Computed values

When a neutral Rh-on-Sc antisite defect (Rh_Sc) (site 1 of 2) in tetragonal GaZnRh4Sc2 (No. 123) (supercell size: 32 atoms) is calculated with r2SCAN+SOC, the density of states within about 0.4 eV of the Fermi level is 0.385 states/eV per atom.
We ran DFT (PBEsol) on a neutral Nb vacancy (site 1 of 8) in Nb4AsP3 (Cm) (32-atom cell) and found that its density of states within about 0.4 eV of the Fermi level is 0.481 states/eV per atom.
When a substitutional In impurity at the Ti site (In_Ti) (15-fold site) in hexagonal Ti5Si3 (site fraction 1/20) is calculated with r2SCAN+SOC, the density of states within about 0.4 eV of the Fermi level is 0.656 states/eV per atom.
When a neutral Hf-on-Al antisite defect (Hf_Al) in monoclinic AlHf4Ge7 (No. 5) (supercell size: 48 atoms) is calculated with hybrid DFT (HSE06), the density of states within about 0.4 eV of the Fermi level is 0.223 states/eV per atom.
We ran DFT (r2SCAN) on tetragonal Ni9Co2Cr (No. 123) and found that its density of states within about 0.4 eV of the Fermi level is 1.092 states/eV per atom, its spin polarisation near the Fermi level is -41.91 % and its largest spin moment on one atom is 2.435 μB.
We ran r2SCAN+rVV10 on Pd substituting for Pt (next to 2 Co, 4 Fe, 2 Ni and 4 Pt) in Fe4Co2Pt5Ni5 (Amm2) (1 in 10) and found that its density of states within about 0.4 eV of the Fermi level is 0.559 states/eV per atom, its spin polarisation near the Fermi level is -43.41 %, its net spin moment of the cell is 43.79 μB and its largest spin moment on one atom is 3.340 μB.
When a neutral H interstitial defect (H_i) in cubic Pa3P4 (No. 220) (supercell size: 28 atoms) is calculated with r2SCAN-L, the density of states within about 0.4 eV of the Fermi level is 1.379 states/eV per atom.
When a neutral Ti-site vacancy (V_Ti) in hexagonal TiHfN2 (No. 194) (supercell size: 32 atoms) is calculated with DFT (r2SCAN), the density of states within about 0.4 eV of the Fermi level is 0.200 states/eV per atom.
We ran hybrid DFT (HSE06) on Ga substituting for As (site 2 of 2) in Sc8As3Se4 (C2/m) (1 in 6) and found that its density of states within about 0.4 eV of the Fermi level is 0.355 states/eV per atom.
We ran SOGGA on a neutral Sc interstitial in Sc3Cu6Ga5 (C2/m) (28-atom cell) and found that its density of states within about 0.4 eV of the Fermi level is 0.460 states/eV per atom.
When TaSiC2 (P-4m2) is calculated with rev-vdW-DF2, the density of states within about 0.4 eV of the Fermi level is 0.275 states/eV per atom.
When a neutral C interstitial defect (C_i) in tetragonal Ni4Ru (No. 87) (supercell size: 30 atoms) is calculated with DFT (PBEsol) (remark: doubtful: the average over energy may be far from the value at the Fermi level itself, and can even change the other way), the density of states within about 0.4 eV of the Fermi level is 1.474 states/eV per atom.
We ran SCAN+rVV10 on tetragonal Sn3InPd4Ba2 (No. 115) and found that its density of states within about 0.4 eV of the Fermi level is 0.562 states/eV per atom.
We ran r2SCAN+SOC on orthorhombic Ga2Cu4AuAgTe8 (No. 44) and found that its density of states within about 0.4 eV of the Fermi level is 0.446 states/eV per atom.
We ran DFT (r2SCAN) on NiCu15 (P-6m2) and found that its density of states within about 0.4 eV of the Fermi level is 0.352 states/eV per atom.
We ran rVV10 on a neutral Hf-site vacancy (V_Hf) in tetragonal NbTaHf2C4 (No. 139) (supercell size: 32 atoms) and found that its density of states within about 0.4 eV of the Fermi level is 0.285 states/eV per atom.